Computed values

Compound & Space group & System & Method & Remark & γ$_{surf}$ [J/m^2] \\
\hline
B-type Lu$_2$O$_3$ & - & (401) face & r2SCAN & - & 1.17 \\
triclinic CuGaGeSiAs$_2$P$_2$ & P1 & (110) face & r2SCAN & may be polar & 0.88 \\
HfTaCN & P-3m1 & (01-12) surface & r2SCAN & - & 2.44 \\
hexagonal TaNbN$_2$ & P$\bar{6}$m2 & (10$\bar{1}$1) face & r2SCAN & - & 3.04 \\
PbAs2O6 & P-31m & (0001) surface & r2SCAN & may be polar & 1.79 \\
Sc3As2Se & Immm & (010) surface & r2SCAN & - & 0.67 \\
monoclinic BaV$_2$O$_6$ & C2/m & (100) face & r2SCAN+rVV10 & - & 0.58 \\
tetragonal Y$_2$ScAlN & P4/mmm & (100) face & r2SCAN & - & 1.20 \\
Na2ThAs2 & P-3m1 & (0001) surface & r2SCAN+rVV10 & - & 0.31 \\
orthorhombic CdAsP & I2$_1$2$_1$2$_1$ & (010) face & r2SCAN & - & 0.60 \\
tetragonal AgO$_2$ & P4$_2$/mnm & (210) face & r2SCAN & - & 0.59 \\
SrGa2Si4 & Cmc21 & (021) surface & r2SCAN & - & 1.12 \\
trigonal Nb$_9$Ge$_2$Sb & P$\bar{3}$c1 & (11$\bar{2}$2) face & r2SCAN & - & 2.12 \\
cubic Na$_2$PdSn & F$\bar{4}$3m & (100) face & r2SCAN & - & 0.40 \\
orthorhombic CaCu$_2$Ga & Pna2$_1$ & (101) face & r2SCAN & - & 1.09 \\
ScSbO4 & P21/c & (010) surface & r2SCAN & - & 1.42 \\